{"compound": "Ga₂GeO₅", "space_group": "Pnnm, no. 58", "method": "r2SCAN", "mean atomic volume [Å³/atom]": 12.2}
{"compound": "MoMn3As3", "space_group": "C2/m", "method": "r2SCAN+rVV10", "mean atomic volume [Å³/atom]": 16.5}
{"compound": "ordered Sn₀.₇Ge₀.₃", "space_group": "P3̄, no. 147", "method": "r2SCAN", "mean atomic volume [Å³/atom]": 31.5}
{"compound": "Sr₂₇Se₂₀S₆", "space_group": "Immm, no. 71", "method": "r2SCANh", "mean atomic volume [Å³/atom]": 30.6}